{"formula": "ZrNCl", "sg": "R-3m", "case": "sheet, 2 layers", "xc": "LDA", "electron affinity χ [eV]": 5.05}
{"formula": "HfTi3N4", "sg": "Cmmm", "case": "O substituting for N (next to 1 Hf and 5 Ti), 25% O", "xc": "LDA", "electronic density of states near the Fermi level (within about 0.4 eV) [states/eV per atom]": 0.379}
{"formula": "Cd2ZnTe3", "sg": "P3m1", "case": "neutral Te vacancy (site 4 of 6), 36-atom cell", "xc": "HSE06@PBE", "calculated largest gap near E_F [eV]": 1.360, "calculated energy of the lowest unoccupied state relative to the highest occupied state [eV]": 1.360}
{"formula": "BaSrSn2O4", "sg": "P2_1", "xc": "SevenNet-l3i5+D3(BJ) (machine-learned potential)", "formation energy from the elements [eV per atom]": -2.09}
{"formula": "baddeleyite titanium(IV) oxide(001) slab", "case": "d_slab = 7.4 Å", "xc": "MACE-MPA-0 (machine-learned potential)", "surface formation energy [J m⁻²]": 0.43, "expt.": "TiO2 (rutile, P42/mnm): mean surface energy = 2.2 J/m² (anhydrous surface)"}
{"formula": "β-trisilicon tetranitride", "case": "oxygen substitutional on nitrogen (site 2 of 2), 1 of 16 replaced", "xc": "LDA", "remark": "doubtful: it includes the strain energy of another functional's geometry", "substitutional energy [eV]": 1.25}
{"formula": "MnP-type palladium monosilicide(100) slab", "sg": "Pnma", "case": "d_slab = 8.3 Å", "xc": "rev-vdW-DF2", "electronic density of states near the Fermi level (within about 0.2 eV) [states/eV per atom]": 0.387}
{"formula": "ZrTiO4", "sg": "P21", "case": "(001) surface, 10.3 Å film", "xc": "RPBE", "electron affinity χ [eV]": 1.28}
{"formula": "Zn2STe", "sg": "P3m1", "case": "(11-20) surface, 4.0 Å film", "xc": "HSE06@PBE", "calculated lowest direct bandgap [eV]": 3.883}
{"formula": "zinc-blende germanium carbide", "xc": "HSE06@PBE", "calculated energy gap [eV]": 2.42}
{"formula": "MgCdZnTe3", "sg": "P3m1", "case": "(11-20) surface, 4.5 Å film", "xc": "HSE06@PBE", "electron affinity χ [eV]": 3.02}
{"formula": "RhIr3O8", "sg": "Cmmm", "xc": "LDA", "electronic density of states near the Fermi level (within about 0.4 eV) [states/eV per atom]": 0.460}
{"formula": "Cs2Nb2I3Br3", "sg": "Amm2", "xc": "LDA", "calculated largest gap near E_F [eV]": 0.668, "calculated energy of the lowest unoccupied state relative to the highest occupied state [eV]": 0.668}
{"formula": "NaBiSSe", "sg": "R3m", "xc": "AM05", "formation energy from the elements [eV per atom]": -0.78}
{"formula": "Cu2HfP2(0001) slab", "sg": "P-3m1", "case": "d_slab = 12.1 Å", "xc": "PBEsol", "surface formation energy [J m⁻²]": 0.77}
{"formula": "BaPtP", "sg": "P213", "case": "K substituting for Ba, 12.5% K", "xc": "PBE", "a-axis length [angstrom]": 6.586, "average bond length at the dopant site (20 nearest neighbors) [angstrom]": 3.690, "relative change in volume per atom [%]": -0.478}